formula  symmetry  case  functional  remark  electron effective mass m* [m0]  measured
C2I4O2Pt2  C2/c, No. 15  +1.6% biaxial strain in the (010) plane, other dimensions held  rVV10  doubtful  1.54  -
BeAg2SnSe4  I-4  -  PBEsol  -  0.06  -
Ba2BiPO6  Fm-3m, No. 225  -  LDA (VWN)  -  0.41  -
MgHg2S2Se  C2, No. 5  -  r²SCAN+rVV10  -  0.36  -
C6H9N3S2  P21, No. 4  at 1 GPa  rVV10  -  1.95  -
PbH3BrClF  Pnma  at 2 GPa  rVV10  -  0.89  -
C2H2Cl4  P21/c, No. 14  -  PBEsol+D3(BJ)  doubtful  3.37  -
C6H7NO3  P21/m  -  HISS  -  2.57  -
Cu2ZnZrSSe3  P1  -  rev-vdW-DF2+U  -  0.58  -
Cs2LiCoI6  P-3m1, No. 164  -  WC  doubtful  0.98  -
chalcopyrite CuGaS2  I-42d, No. 122  -  r2SCAN  -  0.17  electron mass 0.13 m_e (phase-shift-difference)
MgLaAlO4  Aem2, No. 39  -  r2SCAN  -  0.48  -